W(CO)6 on clean α-Al2O3(0001), not dissociated, surface concentration 0.73E14 cm-2 by r2SCAN+rVV10 -> length of the shortest adsorbate-to-surface O-Al bond 2.11 angstrom, maximum adsorption-induced W–C bond length change -0.028 angstrom, maximum adsorption-induced C–O bond length change 0.010 angstrom